Computed values

## corundum (aluminum oxide), point defect Tc(Al), total magnetization (μB): 2 for q = 0, 1 for q = -1
HISS results
remark: this method missed its lab check
transition level above valence band (0/-1): 6.08 eV
transition level below conduction band (0/-1): 3.37 eV

## m-zirconium dioxide, F(O)–F(i) center, charge -1, spin 1/2, on the O site with 3 Zr at a mean 2.09 Å, about C1 symmetry, nucleus: Zr with 6 O at 2.03 to 2.30 Å and 1 F at 2.34 Å, 3.42 Å from the atom with the most spin
DD-PBE0 on HSE06 geometries results
net spin on the atom (in its Voronoi cell): 0.031 electrons

## 4H-silicon carbide, substitutional vanadium on the Si site, 4H polytype, charge 0, spin 1/2, on the quasi-cubic site of Si, about Cs symmetry, nucleus: V with 4 C at 1.95 to 1.99 Å, part of the defect and with the most spin
PBEsol on HSE06 geometries results
remark: not checked against measurements; a mean over unlike nuclei or directions; not a gapped ground state in this method
quadrupole coupling eQVzz/h of ⁵¹V: -3.39 MHz

## hydroxylated rutile SnO2(110), with 4.7 terminal OH and 4.7 bridging OH per nm², ordered monolayer of the aminosilane C12H29NSi (O-H* + R-SiMe2(NMe2) → O-SiMe2R* + HNMe2, R = octyl), coverage 3.11 molecules nm⁻², 2 per surface cell
optB88-vdW on rev-vdW-DF2 geometries results
remark: not checked against measurements; sensitive to the slab's thickness
reaction energy per molecule (from the uncoated surface and the gas, negative if favourable): -1.00 eV

## vanadium aluminum carbide in P6_3/mmc, No. 194, Ta interstitial migration
RPBE on r2SCAN geometries results
remark: not checked against measurements
migration barrier (within the (001) plane): 1.63 eV
upper bound on the migration barrier (in all three dimensions): 5.17 eV
solution energy at the highest saddle (against bulk Ta): 5.60 eV

## a-SiO2 with 4.1 surface OH sites per nm², band of the Si-O stretch of O bonded to Hf and Si (mixed with the C-C stretch of CH3 bonded to C; the higher in wavenumber of 2 such; 2 modes per cell) at the reacting site after the step O-H* + (O)2Hf(NEtMe)2* → (O)3Hf(NEtMe)* + HNEtMe (earlier: Hf(NEtMe)4 binds at O-H and loses NEtMe as HNEtMe, then the grafted group loses NEtMe as HNEtMe to another O-H), slab model with a cell area of 1.5 nm²
PBEsol results
remark: one small patch, and a learned potential made the glass; the product may have lower forms
mean length of the stretching bonds: 1.609 Å

## Nb_3 cluster supported on bare rutile TiO2(110), lowest in energy among the flat-lying isomers
r2SCAN+rVV10 results
remark: depends on the slab's thickness
shortest Nb-Nb distance within the cluster: 2.61 Å
shortest distance to a surface O atom: 2.01 Å
net Bader charge on the cluster: 2.89 e
net Hirshfeld spin moment on the cluster: 0.7 μB
adhesion energy against the free cluster frozen in this shape (positive if bound): 10.98 eV

## Pt(111)/a-ZrO2/Pt(111), O atom (bonded to 3 Zr at 2.15 to 2.46 Å and 1 Pt at 2.16 Å; 2.2 Å into the amorphous ZrO2 from the electrode's outer plane) in a stack
r2SCAN ΔSCF results
remark: atoms' shifts narrowly missed their lab check; one small model of the interface; the shift's zero is unsure by a few tenths of an eV
core-level O 1s binding-energy shift (relative to the mean line 3 to 5.5 Å from the metal in the amorphous ZrO2): 0.36 eV

## a-InGaO (In:Ga = 1:1), O atom (bonded to 2 In and 1 Ga at 1.86 to 2.27 Å), undefected host, quenched structure no. 5
LAK on r2SCAN geometries results
remark: such values missed their lab check; a learned potential made the glass
quadrupole coupling C_Q of ¹⁷O: 4.64 MHz

## fluorinated monoclinic HfO2(-111) surface (18.3 F/nm²), Zr atom (bonded to 4 N, and to 2 F of the surface) of intact adsorbed Zr(NMe2)4, at a coverage of 0.76/nm²
HSE06 ΔSCF on r2SCAN+rVV10 geometries results
remark: its lab check passed, but had no case like this; the surface is metastable, as it has a lower form; its calibration, in a metal, may not carry over; a bond of the surface opens; less sure for a transition metal in a compound
core-level Zr 3d5/2 binding energy (from the vacuum level of the adsorbate-free surface, calibrated to one measured line): 187.88 eV

## molybdenum in Im-3m, No. 229, Be diffusing by the vacancy mechanism, replacing molybdenum, with a molybdenum-site vacancy as its partner
PBEsol on r2SCAN geometries results
remark: the same calculation in r2SCAN missed its lab check on differences between solutes
activation energy of diffusion with equilibrium vacancies: 4.21 eV
activation energy of diffusion at a fixed vacancy concentration: 1.23 eV

## diffusion of the pair of substitutional S and a vacancy on Ru sites along the coincidence interface of RuAl(110) with Si-terminated 3C-SiC(111), 13:20 coincidence cell, rotation angle 16.1°, SiC strained by 0.8% and -1.3%
PBEsol results
remark: the same calculation in r2SCAN missed its lab check; an idealized interface; the defect's lowest form includes an antisite, and might come apart; a path might leave an antisite behind
migration barrier in the easiest direction minus the bulk's: 1.74 eV
migration barrier in the easiest direction minus the bulk's, plus the segregation energy: 0.52 eV